First-principles data

At the HISS level, interstitial-type O defect near the boundary of non-crystalline HfO2 on non-crystalline In2O3 (1.7 Å into the amorphous HfO2 from interface 2, bonded to 2 In + 1 O at charge +2, bonded to 2 Hf + 1 In at charge -2) (remark: one site in one model; includes a wider rearrangement of the stack; the defect moves or rebonds away from this site; not converged with the cell's size; the same calculation in HSE06 missed its lab check) shows a defect level (0/-2) above EV of a-In2O3 of 1.98 eV.